Simulation summary

- CdTa2Mo [P4/mmm]: r2SCAN volume 17.9 Å³ per atom
- Co8RhIr [P3m1]: SevenNet-0 (machine-learned potential) elastic constant C44 60.30 GPa, Poisson's ratio (Hill average) 0.360, longitudinal speed of sound in a polycrystal 5.516 km/s, transverse speed of sound in a polycrystal 2.581 km/s, elastic Debye temperature 380.9 K